Computed values

Calculations on trigonal Li₂NaP₂Y (space group P3̄m1, #164) with r2SCAN yield a harmonic mean of the directional hole effective masses of 0.321 m_e. With mTASK, we obtain for monoclinic C₃N₆Y₂ (space group C2/m, #12) (remark: doubtful) a harmonic mean of the directional hole effective masses of 1.765 m_e. With r²SCAN+D3(BJ), we obtain for C4Se6 (space group P21/c) a harmonic mean of the directional hole effective masses of 1.249 m_e. Calculations on monoclinic Cd₂HgMg₃Te₆ (space group Cm, #8) with vdW-DF2 yield a harmonic mean of the directional hole effective masses of 0.243 m_e. Calculations on tetragonal N₄Rb₂TiW (space group I4̄, #82) (biaxially strained by +1% in the (001) plane) with PBEsol yield a harmonic mean of the directional hole effective masses of 0.678 m_e, a strain energy per atom of 1.024 meV per atom and an average in-plane stress (σxx + σyy)/2 (tensile > 0) of 0.885 GPa. Calculations on monoclinic C₅H₈NO₃PS (space group P2₁/c, #14) (under an applied pressure of 4.5 GPa) with LDA yield a harmonic mean of the directional hole effective masses of 3.167 m_e. Calculations on C7H9NO2Se (space group P1) (on the lattice of C7H9NO2S) with HSE06+D3(BJ) (remark: doubtful) yield a harmonic mean of the directional hole effective masses of 2.884 m_e. With PBEsol+D3(BJ), we obtain for trigonal BiFS (space group P3m1, #156) a harmonic mean of the directional hole effective masses of 0.699 m_e. Calculations on tetragonal AsBa₄Br₂Sb (space group I4̄m2, #119) with LDA yield a harmonic mean of the directional hole effective masses of 0.326 m_e. With LDA, we obtain for triclinic C₁₀H₁₂O₈ (space group P1̄, #2) (under an applied pressure of 1 GPa) (remark: doubtful) a harmonic mean of the directional hole effective masses of 4.729 m_e. Calculations on monoclinic Br₂ClCs₂Hg₂I₃ (space group Pm, #6) (+1.6% strain along [001], no Poisson relaxation) with r2SCAN (remark: doubtful: the cell may not be fully relaxed) yield a harmonic mean of the directional hole effective masses of 1.878 m_e. Calculations on monoclinic Cu₂GeO₆Sn₃ (space group Cm, #8) with HLE16 yield a harmonic mean of the directional hole effective masses of 1.791 m_e. With PBEsol, we obtain for monoclinic Al₂O₇Ti₂ (space group C2/c, #15) (under an applied pressure of 6 GPa) (remark: doubtful) a harmonic mean of the directional hole effective masses of 3.013 m_e. With r2SCAN, we obtain for hexagonal AgCuGa₂O₄ (space group P6̄m2, #187) (remark: doubtful) a harmonic mean of the directional hole effective masses of 4.772 m_e. Calculations on HgAs2 (space group Pna21) (on the lattice of ZnAs2) with HSE06 (remark: doubtful) yield a harmonic mean of the directional hole effective masses of 0.333 m_e. Calculations on triclinic C₇H₇NO₃S (space group P1̄, #2) with r²SCAN+D3(BJ) (remark: doubtful) yield a harmonic mean of the directional hole effective masses of 3.909 m_e.